Relaxed structures from a DFT study of interstitial O near the interface of amorphous HfO2 on amorphous Al2O3

They can include metastable forms and reference structures, such as a clean host or a free molecule. Learned potentials proposed many of the starting structures, and made any amorphous part.

A periodic cell (Al52Hf40O159), relaxed in r2SCAN:
251
Lattice="11 0 0 0 11 0 0 0 23.3476" pbc="T T T"
Al 7.786 5.743 0.004
Al 3.317 7.165 0.029
O 0.762 4.519 0.157
Hf 0.055 6.555 0.263
Hf 1.199 9.499 0.33
Hf 4.702 2.29 0.441
O 2.427 0.168 0.533
O 9.677 3.084 0.516
O 3.763 5.454 0.537
O 7.116 7.263 0.643
Hf 8.174 1.846 0.818
Hf 4.511 9.996 0.99
Hf 8.062 8.953 1.093
O 1.746 7.61 1.181
O 10.035 8.215 1.163
O 4.423 7.827 1.345
O 8.592 10.984 1.48
O 7.48 4.977 1.603
O 0.987 1.94 1.673
O 6.309 9.829 1.816
Hf 5.362 5.815 1.854
O 4.412 1.127 2.005
O 5.063 3.747 1.957
O 10.184 5.626 2.022
Hf 0.063 3.762 2.149
O 0.863 9.878 2.336
O 7.054 1.764 2.618
Hf 2.331 0.71 2.742
O 3.423 9.918 2.679
O 1.646 4.42 3.03
Hf 2.883 7.98 3.09
Hf 10.644 8.37 3.153
O 8.43 9.041 3.18
Hf 8.441 5.265 3.349
O 3.896 6.266 3.33
Hf 7.353 10.892 3.39
O 9.536 3.469 3.534
O 6.589 6.449 3.504
Hf 5.276 2.613 3.659
O 1.143 7.197 3.71
O 3.45 1.827 4.104
O 9.418 6.971 4.174
O 7.069 3.956 4.348
O 1.232 0.831 4.422
O 8.949 0.544 4.487
O 4.505 4.229 4.586
Hf 2.598 5.107 4.59
Hf 7.465 7.927 4.741
O 6.336 9.719 4.738
Hf 8.379 2.493 5.044
O 3.206 8.427 5.003
O 10.753 9.155 4.998
O 6.443 1.519 5.126
Hf 10.744 0.107 5.492
O 1.854 3.481 5.529
Hf 5.763 5.524 5.595
O 7.78 6.017 5.714
O 5.737 7.527 5.866
O 4.139 0.203 6.032
Hf 4.625 9.243 6.041
Hf 2.599 1.587 6.054
O 10.101 5.096 6.113
O 1.402 6.055 6.06
Hf 10.569 7.171 6.077
O 10.283 2.071 6.182
O 8.553 8.595 6.242
O 3.885 5.605 6.689
O 1.39 0 6.818
O 4.265 2.742 6.813
O 8.128 3.175 6.889
Hf 0.652 4.106 7.021
Hf 5.601 1.208 7.181
O 0.927 8.2 7.324
O 9.874 10.634 7.421
O 7.686 0.837 7.524
O 6.332 4.969 7.483
Hf 8.454 5.108 7.481
Hf 7.905 9.844 7.587
Hf 2.549 6.947 7.717
O 5.861 10.1 7.677
O 1.625 2.418 7.816
O 9.619 6.919 7.851
O 3.716 8.666 7.88
Hf 9.394 1.81 8.086
Hf 4.667 4.139 8.277
O 10.073 3.818 8.421
O 1.585 5.244 8.402
Hf 0.624 9.934 8.36
O 3.853 0.769 8.607
O 5.853 2.471 8.793
O 4.114 5.931 9.344
O 10.996 0.842 9.358
O 8.356 9.236 9.368
Hf 4.288 9.948 9.45
O 8.363 5.492 9.529
Hf 2.2 1.638 9.603
O 3.289 3.467 9.683
O 2.106 10.335 9.729
O 2.076 7.268 9.857
Hf 9.397 7.335 9.869
O 10.939 8.714 9.914
O 8.831 2.207 9.985
O 5.797 8.504 10.048
Hf 2.236 5.222 10.319
O 5.878 0.045 10.401
Hf 9.553 4.071 10.54
O 0.817 3.803 10.556
O 5.851 4.151 10.57
Hf 5.481 2.022 10.766
Hf 4.619 7.127 10.908
O 10.481 6.06 11.03
Hf 7.247 9.666 11.081
O 3.667 1.349 11.183
O 3.604 8.905 11.191
Hf 10.22 0.844 11.287
Hf 1.494 8.851 11.32
O 8.372 7.908 11.509
O 1.272 1.462 11.593
O 4.884 3.961 11.736
O 8.306 0.26 11.768
O 3.163 6.089 12
O 10.158 2.715 12.095
O 8.236 4.453 12.09
O 6.166 6.492 12.083
O 0.011 10.121 12.099
Al 0.869 3.189 12.225
Al 6.489 4.725 12.21
O 6.521 2.08 12.589
Al 2.745 1.207 12.714
Al 10.737 6.289 12.781
O 1.085 7.483 12.854
Al 7.504 7.358 12.994
O 6.815 9.12 13.004
O 0.643 4.789 13.103
O 2.145 10.485 13.24
Al 8.152 1.363 13.29
O 2.257 2.927 13.343
O 4.274 0.677 13.622
O 9.08 6.362 13.591
Al 2.726 6.669 13.642
O 9.855 0.75 13.678
Al 0.362 10.681 13.873
O 6.636 4.605 13.976
Al 8.414 4.561 14.02
O 3.555 8.234 14.011
Al 5.658 1.603 14.11
O 8.662 2.818 14.299
Al 3.605 10.06 14.267
O 7.035 0.519 14.495
O 4.381 5.878 14.472
Al 1.538 4.114 14.672
Al 6.842 9.758 14.665
O 6.766 7.321 14.752
O 0.887 1.223 14.896
Al 10.242 2.124 14.922
Al 4.912 7.546 15.016
O 1.955 5.869 15.077
Al 5.368 4.616 15.163
O 10.844 9.653 15.219
O 5.196 9.528 15.311
O 5.233 2.79 15.391
O 10.852 3.827 15.355
O 8.238 9.203 15.608
O 8.464 5.214 15.827
O 3.115 10.862 15.784
Al 8.224 7.321 15.891
Al 2.217 1.38 16.036
O 2.431 3.232 15.985
O 9.998 7.097 16.224
O 9.675 1.223 16.335
Al 9.343 10.426 16.355
Al 10.273 5.202 16.454
Al 0.077 8.468 16.508
O 4.305 7.34 16.677
Al 2.314 6.283 16.816
O 5.857 4.903 16.895
Al 4.361 10.324 17.01
Al 5.532 2.389 17.165
O 1.643 7.941 17.16
Al 7.643 4.679 17.336
O 5.354 0.715 17.424
O 7.27 2.865 17.361
O 0.761 5.52 17.362
O 7.366 7.183 17.483
Al 8.536 1.668 17.57
O 10.362 9.703 17.641
O 8.03 10.991 17.608
O 2.512 1.577 17.747
Al 2.558 3.414 17.782
Al 5.617 7.623 17.81
O 3.216 5.191 17.915
O 9.629 4.401 17.966
O 5.515 9.333 18.029
O 2.964 10.091 18.199
O 4.433 3.173 18.42
Al 4.925 4.986 18.472
Al 2.128 8.678 18.695
Al 6.84 10.303 18.674
O 1.194 3.555 18.958
Al 0.184 5.05 19.032
O 9.146 2.071 19.145
O 7.633 5.146 19.073
Al 2.7 0.527 19.248
O 5.335 6.595 19.183
Al 10.703 10.39 19.241
Al 8.011 7.01 19.269
O 0.867 0.651 19.545
O 9.726 6.933 19.527
O 7.636 8.903 19.494
Al 8.837 3.864 19.597
O 0.698 9.01 19.695
O 3.074 7.93 19.948
O 1.123 6.272 19.974
O 6.714 0.454 20.104
Al 1.013 2.317 20.204
O 2.766 2.002 20.299
O 5.37 4.452 20.285
Al 3.992 3.222 20.395
O 9.464 10.798 20.403
Al 8.277 1.298 20.54
Al 0.015 7.578 20.471
O 3.791 10.658 20.542
O 10.287 4.25 20.558
Al 2.7 6.322 20.786
O 7.858 3.067 20.878
Al 5.74 6.114 20.993
O 7.274 7.013 21.003
O 2.995 4.544 21.128
Al 3.993 8.903 21.148
Al 7.259 8.754 21.203
Al 5.295 0.323 21.264
O 5.082 2.26 21.434
O 5.672 9.393 21.552
Al 6.399 3.51 21.657
O 4.334 6.98 21.728
O 0.488 2.425 21.913
Al 9.549 10.645 22.148
O 0.089 8.108 22.189
O 8.483 1.028 22.32
Al 10.384 3.883 22.356
O 6.406 5.121 22.424
O 1.948 6.359 22.436
O 8.395 9.323 22.445
O 9.45 5.555 22.735
O 3.126 8.975 22.787
Al 2.515 4.572 22.904
O 0.089 10.97 22.895
O 5.179 0.399 23.044
O 2.834 2.808 23.237
Al 1.354 1.558 23.281
O 6.631 2.742 23.311

A periodic cell (Al52Hf40O159), relaxed in r2SCAN:
251
Lattice="11 0 0 0 11 0 0 0 23.3476" pbc="T T T"
Al 3.321 7.17 0.005
O 0.765 4.528 0.143
Hf 0.061 6.564 0.241
Hf 1.199 9.506 0.337
Hf 4.7 2.32 0.442
O 2.425 0.175 0.53
O 9.68 3.092 0.506
O 3.766 5.459 0.517
O 7.14 7.27 0.637
Hf 8.176 1.858 0.819
Hf 4.524 10.002 0.951
Hf 8.083 8.957 1.091
O 1.764 7.61 1.151
O 10.071 8.243 1.151
O 4.436 7.831 1.314
O 8.605 10.996 1.48
O 7.49 4.973 1.586
O 0.991 1.94 1.675
Hf 5.362 5.828 1.843
O 6.322 9.84 1.783
O 4.402 1.173 2.007
O 5.068 3.771 1.96
O 10.2 5.661 2.018
Hf 0.074 3.776 2.141
O 0.9 9.841 2.358
O 7.058 1.769 2.626
O 3.455 9.94 2.632
Hf 2.339 0.712 2.75
O 1.657 4.402 3.016
Hf 2.905 7.999 3.041
Hf 10.677 8.297 3.152
O 8.429 9.029 3.17
Hf 8.424 5.257 3.332
O 3.914 6.283 3.32
Hf 7.37 10.889 3.369
O 9.541 3.476 3.522
O 6.594 6.456 3.488
Hf 5.265 2.624 3.657
O 1.204 7.148 3.668
O 3.465 1.801 4.137
O 9.4 6.951 4.188
O 7.082 3.969 4.344
O 1.231 0.844 4.435
O 8.942 0.556 4.49
O 4.478 4.21 4.603
Hf 2.567 5.173 4.593
Hf 7.433 7.935 4.734
O 6.323 9.749 4.717
O 3.168 8.556 4.93
Hf 8.377 2.504 5.044
O 10.743 9.136 4.964
O 6.425 1.556 5.152
Hf 10.742 0.08 5.48
O 1.881 3.501 5.542
Hf 5.671 5.552 5.615
O 7.705 6.063 5.773
O 5.717 7.582 5.835
O 1.231 6.037 6.014
Hf 4.597 9.256 6.008
O 4.151 0.244 6.083
Hf 2.586 1.602 6.079
O 9.974 5.056 6.132
Hf 10.413 7.16 6.114
O 10.267 2.079 6.181
O 8.544 8.611 6.234
O 3.749 5.897 6.391
O 1.378 10.986 6.82
O 8.057 3.126 6.918
O 4.306 2.786 7
Hf 0.58 4.078 6.973
Hf 5.628 1.222 7.156
O 0.828 8.193 7.289
O 9.857 10.617 7.409
O 7.682 0.779 7.513
O 6.207 4.948 7.478
Hf 8.352 5.071 7.489
Hf 2.445 6.92 7.608
Hf 7.877 9.802 7.639
O 5.828 10.09 7.714
O 1.582 2.396 7.808
O 3.665 8.64 7.826
O 9.486 6.905 7.885
Hf 9.385 1.776 8.086
O 1.54 5.215 8.326
O 10.045 3.769 8.414
Hf 0.571 9.906 8.362
Hf 4.828 3.988 8.608
O 3.815 0.75 8.654
O 5.955 2.317 8.941
O 4.04 5.875 9.242
O 0.007 0.821 9.36
Hf 4.235 9.905 9.352
O 8.314 5.366 9.543
O 6.61 7.286 9.456
O 8.393 9.383 9.466
Hf 2.196 1.648 9.586
O 3.152 3.484 9.686
O 2.095 10.27 9.735
O 1.939 7.237 9.79
Hf 9.178 7.299 9.884
O 10.856 8.687 9.895
O 8.849 2.145 9.999
O 5.976 8.491 10.02
Hf 2.164 5.257 10.256
Hf 9.575 4.032 10.524
O 5.8 10.872 10.512
O 0.748 3.839 10.561
O 5.601 4.009 10.817
Hf 4.782 6.958 10.781
Hf 5.609 1.877 10.892
O 10.375 6.074 11.011
O 3.69 8.719 11.008
O 3.728 1.497 11.228
Hf 1.479 8.763 11.204
Hf 7.348 9.745 11.21
Hf 10.253 0.833 11.291
O 1.304 1.472 11.568
O 8.4 7.982 11.619
O 8.275 0.375 11.836
O 3.286 6.009 11.913
O 10.182 2.678 12.123
O 8.278 4.395 12.095
Al 6.551 4.676 12.12
O 6.23 6.447 12.112
O 0.025 10.109 12.094
Al 0.88 3.196 12.219
Al 2.768 1.228 12.722
O 6.499 2.139 12.709
Al 10.726 6.278 12.745
O 1.139 7.418 12.768
Al 7.505 7.355 13.046
O 0.648 4.793 13.085
O 6.799 9.131 13.069
O 2.17 10.515 13.241
O 2.263 2.936 13.344
Al 8.183 1.398 13.378
O 4.307 0.667 13.623
O 9.08 6.34 13.593
Al 2.788 6.641 13.563
O 9.861 0.729 13.726
O 6.612 4.559 13.916
Al 0.386 10.67 13.869
Al 8.405 4.559 14.016
O 3.578 8.232 13.972
Al 5.655 1.59 14.198
Al 3.611 10.056 14.263
O 8.689 2.833 14.351
O 4.404 5.877 14.446
O 7.051 0.53 14.558
Al 1.552 4.129 14.664
Al 6.845 9.771 14.721
O 6.771 7.298 14.781
O 0.909 1.222 14.898
Al 10.282 2.125 14.944
O 1.992 5.879 15.036
Al 4.913 7.546 15.006
Al 5.389 4.621 15.155
O 10.867 9.641 15.216
O 5.194 9.521 15.335
O 5.228 2.799 15.434
O 10.876 3.834 15.351
O 8.252 9.198 15.625
O 8.457 5.214 15.823
O 3.135 10.873 15.78
Al 8.231 7.318 15.913
Al 2.235 1.388 16.035
O 2.442 3.239 15.976
O 10.003 7.093 16.225
O 9.709 1.229 16.36
Al 10.284 5.204 16.442
Al 9.363 10.432 16.357
Al 0.086 8.462 16.509
O 4.302 7.332 16.665
Al 2.342 6.292 16.785
O 5.873 4.916 16.89
Al 4.363 10.326 17.017
Al 5.543 2.39 17.197
O 1.655 7.941 17.151
Al 7.654 4.682 17.341
O 0.783 5.521 17.334
O 5.373 0.71 17.432
O 7.28 2.868 17.373
O 7.369 7.194 17.493
Al 8.552 1.673 17.577
O 10.374 9.701 17.64
O 8.041 10.998 17.604
O 2.537 1.587 17.743
Al 2.568 3.425 17.771
Al 5.615 7.624 17.803
O 3.23 5.193 17.898
O 9.642 4.413 17.958
O 5.515 9.332 18.032
O 2.963 10.1 18.193
O 4.444 3.18 18.427
Al 4.935 4.993 18.468
Al 2.132 8.681 18.687
Al 6.84 10.316 18.669
O 1.205 3.559 18.945
Al 0.204 5.056 19.011
O 7.646 5.155 19.074
Al 2.707 0.536 19.245
O 9.158 2.085 19.15
O 5.336 6.601 19.177
Al 10.711 10.398 19.239
Al 8.015 7.026 19.272
O 0.875 0.663 19.532
O 9.729 6.952 19.517
O 7.635 8.92 19.497
Al 8.853 3.878 19.6
O 0.71 9.021 19.692
O 1.135 6.288 19.943
O 3.088 7.942 19.935
O 6.722 0.47 20.1
Al 1.019 2.326 20.199
O 2.771 2.01 20.298
O 5.382 4.462 20.279
Al 4 3.231 20.388
O 9.474 10.812 20.401
Al 8.287 1.31 20.543
O 10.309 4.264 20.547
Al 0.023 7.586 20.459
O 3.808 10.669 20.527
Al 2.708 6.332 20.766
O 7.877 3.083 20.886
Al 5.745 6.122 20.988
O 7.275 7.026 20.999
O 3 4.554 21.109
Al 3.999 8.917 21.137
Al 7.26 8.768 21.206
Al 5.301 0.346 21.26
O 5.094 2.274 21.421
O 5.675 9.41 21.569
Al 6.409 3.521 21.654
O 4.339 6.99 21.715
O 0.488 2.426 21.907
Al 9.553 10.654 22.147
O 0.089 8.112 22.174
O 8.482 1.033 22.321
Al 10.389 3.888 22.348
O 6.41 5.133 22.419
O 1.95 6.363 22.41
O 8.405 9.331 22.439
O 9.454 5.559 22.721
O 3.125 8.985 22.769
Al 2.515 4.581 22.886
O 0.088 10.976 22.9
O 5.176 0.432 23.038
O 2.832 2.818 23.223
Al 1.355 1.564 23.281
O 6.635 2.754 23.31
Al 7.795 5.749 23.341

A periodic cell (Al52Hf40O159, charge -2), relaxed in r2SCAN:
251
Lattice="11 0 0 0 11 0 0 0 23.3476" pbc="T T T"
Al 3.306 7.177 0.014
O 0.775 4.532 0.147
Hf 0.056 6.566 0.227
Hf 1.192 9.503 0.35
Hf 4.727 2.343 0.444
O 9.699 3.094 0.518
O 3.764 5.473 0.521
O 2.434 0.17 0.552
O 7.101 7.274 0.637
Hf 8.189 1.861 0.823
Hf 4.503 10.007 0.962
O 10.033 8.228 1.135
Hf 8.056 8.966 1.091
O 1.746 7.596 1.162
O 4.42 7.851 1.319
O 8.596 10.985 1.457
O 7.502 4.979 1.554
O 1.015 1.952 1.693
O 6.298 9.848 1.81
Hf 5.352 5.869 1.854
O 4.411 1.207 2.021
O 5.081 3.802 1.957
O 10.225 5.679 2.017
Hf 0.097 3.791 2.14
O 0.887 9.791 2.366
O 7.054 1.771 2.596
O 3.451 9.957 2.661
Hf 2.382 0.755 2.786
O 1.662 4.403 3.055
Hf 2.869 8.022 3.086
Hf 10.646 8.258 3.13
O 8.415 9.015 3.164
Hf 8.408 5.245 3.297
O 3.882 6.301 3.307
Hf 7.346 10.889 3.392
O 9.55 3.468 3.483
O 6.604 6.464 3.469
Hf 5.273 2.662 3.65
O 1.176 7.132 3.699
O 3.466 1.876 4.148
O 9.364 6.916 4.182
O 7.099 3.959 4.307
O 8.97 0.551 4.431
O 1.26 0.833 4.438
O 4.502 4.26 4.624
Hf 2.576 5.178 4.629
Hf 7.409 7.916 4.737
O 6.409 9.749 4.798
O 10.733 9.112 4.937
Hf 8.398 2.5 4.995
O 3.138 8.515 4.976
O 6.453 1.523 5.062
Hf 10.758 0.055 5.437
O 1.901 3.504 5.583
Hf 5.635 5.54 5.753
O 7.657 6.048 5.838
O 4.147 0.184 5.926
O 5.701 7.586 5.858
O 10.244 2.056 6.143
O 9.977 5.013 6.088
O 1.235 6.023 6.054
Hf 10.42 7.113 6.076
Hf 2.631 1.604 6.171
O 8.578 8.519 6.232
Hf 4.514 9.211 6.17
O 3.736 5.946 6.447
O 1.343 10.97 6.818
O 8.054 3.137 6.853
Hf 5.618 1.152 7.027
O 4.295 2.737 6.964
Hf 0.598 4.095 7.004
O 0.807 8.173 7.295
O 9.837 10.588 7.338
O 7.713 0.784 7.419
Hf 8.361 5.042 7.489
Hf 7.861 9.793 7.528
O 6.179 4.898 7.58
Hf 2.431 6.962 7.675
O 5.843 10.104 7.653
O 1.492 2.383 7.817
O 9.58 6.816 7.866
O 3.6 8.669 7.935
Hf 9.398 1.782 8.007
Hf 0.533 9.883 8.325
O 3.624 0.667 8.396
O 10.034 3.766 8.423
O 1.609 5.184 8.362
O 5.937 2.132 8.774
Hf 4.892 3.849 8.796
O 8.278 9.144 9.315
O 10.77 0.78 9.372
O 4.166 5.766 9.448
O 8.286 5.46 9.516
Hf 2.178 1.548 9.574
Hf 4.18 10.142 9.681
O 1.924 10.255 9.737
O 8.49 2.353 9.811
O 3.152 3.361 9.802
O 2.013 7.188 9.83
Hf 9.302 7.29 9.852
O 10.835 8.671 9.907
O 5.691 8.516 10.114
Hf 2.197 5.154 10.299
O 5.968 10.995 10.362
Hf 6.739 1.843 10.598
O 5.888 3.748 10.641
O 0.684 3.887 10.628
Hf 9.487 4.127 10.585
Hf 4.583 7.051 10.927
O 3.593 0.821 10.954
O 10.375 6.074 11.065
Hf 7.193 9.526 11.08
O 3.485 8.838 11.224
Hf 1.437 8.713 11.266
Hf 10.28 0.626 11.35
O 1.251 1.44 11.521
O 8.222 7.759 11.482
O 8.253 0.295 11.599
O 10.027 2.557 11.931
O 3.117 5.987 11.996
O 8.194 4.441 12.103
O 6.037 6.28 12.075
Al 0.731 3.114 12.224
O 0.027 9.994 12.207
Al 6.27 4.331 12.346
Al 2.815 1.13 12.56
O 6.828 2.227 12.598
Al 10.695 6.256 12.817
O 1.079 7.395 12.844
Al 7.375 7.166 12.995
O 6.775 9.06 12.996
O 0.424 4.679 13.172
O 2.082 2.819 13.343
O 4.846 3.508 13.256
O 2.145 10.558 13.327
Al 8.249 1.427 13.405
O 4.347 0.66 13.473
O 9.059 6.375 13.63
Al 2.774 6.652 13.65
O 9.922 0.732 13.668
Al 5.529 1.897 13.89
Al 8.459 4.591 14.04
O 3.562 8.266 14
Al 0.424 10.672 13.979
O 6.749 4.733 14.093
Al 3.671 10.113 14.24
O 8.822 2.87 14.341
O 7.021 0.571 14.404
O 4.349 5.933 14.461
Al 6.837 9.827 14.614
Al 1.517 4.085 14.665
Al 5.186 4.408 14.847
O 6.746 7.31 14.759
Al 10.32 2.132 15.045
O 1.934 5.85 15.045
Al 4.914 7.546 15.017
O 0.872 1.175 15.068
O 5.221 9.537 15.319
O 10.834 9.627 15.259
O 5.275 2.646 15.534
O 10.936 3.784 15.52
O 8.213 9.226 15.585
O 3.252 10.965 15.761
O 8.533 5.192 15.901
Al 8.218 7.333 15.865
Al 2.306 1.43 16.022
O 2.524 3.265 15.953
O 9.62 1.193 16.347
O 9.984 7.108 16.266
Al 9.298 10.405 16.395
Al 10.303 5.205 16.534
Al 0.065 8.462 16.549
O 4.237 7.342 16.669
Al 2.378 6.313 16.782
O 5.772 4.893 16.859
Al 4.389 10.34 17.011
Al 5.562 2.344 17.236
O 1.651 7.963 17.151
Al 7.493 4.714 17.263
O 7.284 2.881 17.436
O 0.83 5.562 17.369
O 7.334 7.207 17.451
Al 8.526 1.661 17.602
O 8.005 10.991 17.639
O 5.411 0.666 17.662
O 2.565 1.608 17.741
O 10.339 9.701 17.672
Al 2.61 3.441 17.761
Al 5.585 7.601 17.778
O 3.222 5.207 17.936
O 5.463 9.295 18.018
O 9.802 4.409 18.073
O 2.953 10.122 18.166
Al 4.928 4.982 18.442
O 4.435 3.167 18.459
Al 2.146 8.699 18.676
Al 6.717 10.381 18.651
O 1.295 3.552 18.987
Al 0.279 5.011 19.024
O 7.684 5.178 18.997
Al 2.722 0.546 19.232
O 9.184 2.064 19.155
O 5.335 6.593 19.171
Al 7.979 7.065 19.237
Al 10.715 10.408 19.25
O 0.883 0.675 19.526
O 7.533 8.952 19.478
Al 8.885 3.895 19.562
O 9.669 7.094 19.569
O 0.738 9.045 19.699
O 3.087 7.94 19.927
O 1.101 6.296 19.978
O 6.724 0.474 20.157
Al 1.044 2.319 20.224
O 2.79 1.98 20.341
O 5.396 4.461 20.272
Al 4.004 3.228 20.378
O 9.485 10.801 20.421
Al 8.297 1.315 20.544
Al 0.013 7.625 20.464
O 3.822 10.653 20.518
O 10.335 4.233 20.58
Al 2.699 6.335 20.76
O 7.882 3.101 20.851
Al 5.734 6.127 20.973
O 7.257 7.036 20.995
O 3.009 4.557 21.114
Al 3.998 8.909 21.142
Al 7.24 8.784 21.19
Al 5.295 0.349 21.282
O 5.092 2.288 21.442
Al 6.419 3.529 21.632
O 5.659 9.409 21.625
O 4.33 6.995 21.714
O 0.517 2.413 21.934
O 0.106 8.141 22.186
Al 9.55 10.652 22.164
O 8.508 1.056 22.321
Al 10.401 3.874 22.358
O 6.399 5.136 22.407
O 1.949 6.366 22.411
O 8.386 9.337 22.438
O 9.449 5.566 22.724
O 3.108 8.986 22.773
Al 2.525 4.587 22.887
O 0.084 10.977 22.928
O 5.169 0.444 23.059
O 2.85 2.829 23.245
Al 1.378 1.563 23.305
O 6.66 2.764 23.296
Al 7.779 5.771 23.313
